Simulation summary

Within DFT (PBEsol), PTa (P6₃/mmc, #194) is found to have a N(E) within ~0.2 eV of E_F of 0.341 states/eV per atom and a Fermi-surface average of v_F of 3.844 10⁵ m/s.